DFT results

| compound | symmetry | system | method | remark | result |
|---|---|---|---|---|---|
| orthorhombic intermetallic MoCu | #38 | - | r²SCAN-L | - | electronic density of states near the Fermi level (within about 0.2 eV) 0.623 states/eV per atom |
| Ba2RuAlO6 | Fm-3m | - | WC | not the ground state | electronic density of states near the Fermi level (within about 0.2 eV) 0.229 states/eV per atom; DOS spin polarization near EF 47.23 %; largest local spin magnetic moment μ_spin 1.513 μB |
| WRuIr2 | I-4m2 | on the lattice of WRuNi2 | HSE06 hybrid DFT | - | electronic density of states near the Fermi level (within about 0.2 eV) 0.436 states/eV per atom; average vF 6.630 10⁵ m/s |
| orthorhombic intermetallic TiNbWRu | #47 | - | rev-vdW-DF2 | - | electronic density of states near the Fermi level (within about 0.2 eV) 0.594 states/eV per atom; average vF 4.750 10⁵ m/s |
| tetragonal intermetallic CoNi₅ | #123 | - | DFT (PBEsol) | - | electronic density of states near the Fermi level (within about 0.2 eV) 1.372 states/eV per atom; DOS spin polarization near EF -75.61 %; largest local spin magnetic moment μ_spin 1.711 μB |
| orthorhombic intermetallic RhAl₃ | #63 | cell parameters taken from AgAl₃ | r2SCAN meta-GGA | - | electronic density of states near the Fermi level (within about 0.2 eV) 0.411 states/eV per atom |
| Y3N2 | R-3m | - | DFT (PBEsol) | - | electronic density of states near the Fermi level (within about 0.2 eV) 0.650 states/eV per atom; intraband plasma frequency ωp (isotropic average) 2.981 eV; free-carrier plasma energy in the ab plane 3.492 eV; intraband plasma frequency ωp (E ∥ c) 1.507 eV; product of resistivity and electron mean free path, averaged over directions 18.36 10⁻¹⁶ Ω m²; in-plane ρ0 × λ (⊥ c) 13.34 10⁻¹⁶ Ω m² |
| trigonal tin telluride SnTe₂ | #164 | - | HSE06 hybrid DFT | - | electronic density of states near the Fermi level (within about 0.2 eV) 0.527 states/eV per atom; average vF 8.559 10⁵ m/s |
| YCuZn | Cmcm | - | HSE06 hybrid DFT | - | electronic density of states near the Fermi level (within about 0.2 eV) 0.445 states/eV per atom |
| tetragonal LaC2 | I4/mmm | - | HISS | - | electronic density of states near the Fermi level (within about 0.2 eV) 0.262 states/eV per atom; average vF 9.358 10⁵ m/s |
| 1T-ZrTe₂ | #164 | - | LDA (VWN) | - | electronic density of states near the Fermi level (within about 0.2 eV) 0.324 states/eV per atom; average vF 4.387 10⁵ m/s |
| hexagonal iron silicide FeSi | #191 | cell parameters taken from FeGe | r²SCAN+rVV10 | - | electronic density of states near the Fermi level (within about 0.2 eV) 0.564 states/eV per atom; DOS spin polarization near EF -5.57 %; largest local spin magnetic moment μ_spin 2.286 μB |
| Sr2LiSi | Amm2 | - | HSE06 hybrid DFT | - | electronic density of states near the Fermi level (within about 0.2 eV) 0.638 states/eV per atom; average vF 3.235 10⁵ m/s |
| BaSrPd2As2 | P-3m1 | - | HSE06 hybrid DFT | - | electronic density of states near the Fermi level (within about 0.2 eV) 0.465 states/eV per atom |
| orthorhombic intermetallic HfTi₂Mo | #71 | - | LAK | - | electronic density of states near the Fermi level (within about 0.2 eV) 0.994 states/eV per atom; average vF 3.098 10⁵ m/s |
| tetragonal nickel indium phosphide Ni₅InP | #123 | - | DFT-LDA | - | electronic density of states near the Fermi level (within about 0.2 eV) 0.231 states/eV per atom |
| BaZnSi3 | I4mm | on the lattice of BaZnAl3 | DFT (PBEsol) | - | electronic density of states near the Fermi level (within about 0.2 eV) 0.444 states/eV per atom; intraband plasma frequency ωp (isotropic average) 5.646 eV; free-carrier plasma energy in the ab plane 6.718 eV; product of resistivity and electron mean free path, averaged over directions 13.32 10⁻¹⁶ Ω m²; in-plane ρ0 × λ (⊥ c) 9.695 10⁻¹⁶ Ω m² |
| tetragonal intermetallic Ti₃PtZn₂ | #99 | - | DFT-LDA | - | electronic density of states near the Fermi level (within about 0.2 eV) 0.688 states/eV per atom |
| AuAgIn4 | P4/mmm | - | LAK | - | electronic density of states near the Fermi level (within about 0.2 eV) 0.326 states/eV per atom |
| ZrAl | Pnma | - | LDA (VWN) | - | electronic density of states near the Fermi level (within about 0.2 eV) 0.498 states/eV per atom |
| Rh2Pt | Immm | - | r2SCAN meta-GGA | - | electronic density of states near the Fermi level (within about 0.2 eV) 1.557 states/eV per atom; average vF 4.102 10⁵ m/s; intraband plasma frequency ωp (isotropic average) 8.898 eV; product of resistivity and electron mean free path, averaged over directions 3.463 10⁻¹⁶ Ω m² |
| tetragonal calcium platinum nitride CaPtN | #131 | - | r2SCAN meta-GGA | - | electronic density of states near the Fermi level (within about 0.2 eV) 0.285 states/eV per atom |
| tetragonal intermetallic VW₂ | #139 | - | HISS | - | electronic density of states near the Fermi level (within about 0.2 eV) 0.415 states/eV per atom; average vF 7.220 10⁵ m/s |
| monoclinic gold indium selenide AuInSe₄ | #12 | - | DFT-LDA | - | electronic density of states near the Fermi level (within about 0.2 eV) 0.351 states/eV per atom |